## otherwise H-terminated Si(110), band of the Si-H stretch of SiH3 bonded to Ge (2 modes per cell) at the reacting site after the step SiH4(g) → SiH3* + H* (at two bonded surface atoms (bare Ge and bare Ge)), 1.3 nm² cell
r2SCAN+rVV10 results
remark: the product may have lower forms
average bond length for the stretching mode: 1.486 Å
Cartesian harmonic force constant k coupling the two atoms along their bond: 16.6 eV/Å²

## α-cristobalite SiO2(101) with 4.9 single silanols per nm², band of the antisymmetric C-H stretch of CH3 bonded to N (the higher in wavenumber of 2 such; 3 modes per cell) at the reacting site after the step O-H* + HfCp(NMe2)3 → O-Hf(C5H5)(NMe2)2* + HNMe2, 1.6 nm² cell
rev-vdW-DF2 results
remark: the product may have lower forms
average bond length for the stretching mode: 1.101 Å